Calculated properties

| Crystal | Space group | Case | Functional | Remark | Result | experiment |
|---|---|---|---|---|---|---|
| AuZnIn2 | P63/mmc | - | PET-OMAD-S (machine-learned potential) | - | volume per atom 21.6 Å³ per atom | - |
| Mg2ZnY2Mn | I4mm | - | PET-OMat-S (machine-learned potential) | doubtful: the cell and its end members may not have kept one structure | alloy formation enthalpy from the P4/mmm parent compounds Mg3Y2Mn and Zn3Y2Mn 17.74 meV per atom | - |
| Ti-Rh-In compound TiRh2In | Fm-3m, no. 225 | - | DFT-HSE06 | - | density of states within about 0.2 eV of the Fermi energy 0.611 states/eV per atom; average Fermi velocity 3.659 10⁵ m/s | - |
| zinc telluride (ZnTe) | F-43m, no. 216 | +1.5% [110]/[001] shear strain | r²SCAN+D3(BJ) | - | strain energy per atom 0.683 meV per atom; shear stress σ_s 0.531 GPa | - |
| Hf-Nb compound HfNb5 | Cmmm, no. 65 | at 7.5 gigapascals | r²SCAN+SOC | - | density of states within about 0.2 eV of the Fermi energy 1.316 states/eV per atom | - |
| Ti-Mo-Nb-Ir compound TiMoNbIr | F-43m, no. 216 | - | HISS | - | calculated band gap 0.00 eV | - |
| SrPbCdO2Br2 | Cm, no. 8 | - | DFT-HSE06 | - | calculated minimum direct band gap 3.903 eV | - |
| ordered LaAl0.25Ga0.75 | Cm, no. 8 | +1% isotropic strain within the (001) plane | DFT-r2SCAN | - | density of states within about 0.2 eV of the Fermi energy 0.829 states/eV per atom; strain energy per atom 1.513 meV per atom; average in-plane normal stress (+ tensile, − compressive) 0.809 GPa | - |
| lithium indium telluride (LiInTe2) | P-3m1, no. 164 | +1.5% uniaxial strain parallel to [11-20] | r²SCAN+rVV10 | - | calculated band gap 0.43 eV | unstrained LiInTe2 (tetragonal, I-42d): band gap = 1.5 eV (direct) |
| Pb2Sn2Se2STe | Pmmm, no. 47 | - | optB86b-vdW | doubtful: the cell and its end members may not have kept one structure | alloy formation enthalpy from the Pmmm parent compounds Pb2Sn2Se3Te and Pb2Sn2S3Te 0.770 meV per atom | - |
| titanium molybdenum nitride TiMo3N4 | P-6m2, no. 187 | - | DFT-PBEsol | - | calculated band gap 0.00 eV | - |
| TaV3CN | Imm2, no. 44 | fixed TaMo3CN cell | DFT-r2SCAN | - | density of states within about 0.2 eV of the Fermi energy 0.922 states/eV per atom; unscreened plasma energy averaged over polarisation directions 2.986 eV; ⟨ρλ⟩ (orientational average) 11.89 10⁻¹⁶ Ω m² | - |